Computed values

Bi2Sb2S3Te3 (space group P2/m), ultrathin sheet, 2-layer by rVV10 (remark: doubtful: the gap is so narrow that the bands may be inverted) -> directionally averaged hole effective mass (harmonic mean) 0.250 m₀
In2AsSb (space group Pmc2_1), neutral In_Sb defect, supercell of 32 atoms by DFT-HSE06 -> calculated E_gap (HOMO-LUMO) 0.000 eV
V3Al2C (space group P4_132), N_C defect, 1-in-4 replacement by r2SCAN+D3(BJ)-ATM -> substitution energy E_sub -1.5 eV
MgZn2S2Se (space group Imm2) by GW (G0W0 from r2SCAN) -> calculated maximum gap around the Fermi energy 3.542 eV, calculated E_gap (HOMO-LUMO) 3.542 eV
LuCu2Si2(100) surface (space group I4/mmm), 5.8 Å thick layer by HSEsol+SOC (remark: doubtful: it includes the strain energy of another functional's geometry) -> surface energy σ 1.9 J m-2
Ba2Pd4ZnIn3 (space group C222), neutral Pd_In defect (4-fold site), 30-atom supercell, referenced to the pure elements by BEEF-vdW (remark: doubtful: it includes the strain energy of another functional's geometry) -> defect formation enthalpy ΔH_f 0.1 eV
MnPd8 (space group I4/mmm), neutral C interstitial, 27-atom cell by DFT-PBEsol -> density of electronic states g(E) within roughly 0.4 eV on either side of the Fermi level 1.065 states/eV per atom, near-E_F spin polarization 12.56 %, total magnetization of the cell 14.35 μB, maximum site-projected spin moment 3.866 μB
MoPd2 (space group Cmcm), (110) surface, 8.3 Å film by MACE-MPA-0 (machine-learned potential) -> surface energy σ 2.2 J m-2